Compound; Space group; Case; Theory; Seebeck coefficient (1e+18 cm⁻³ doping, 600 K) [μV/K]; Seebeck coefficient (1e+19 cm⁻³ doping, 600 K) [μV/K]; Seebeck coefficient (1e+20 cm⁻³ doping, 600 K) [μV/K]; Seebeck coefficient (1e+21 cm⁻³ doping, 600 K) [μV/K]
Bi₂Si₃O₉; P6₃/m; p-type carriers; r²SCAN+SOC; 681; 483; 289; 115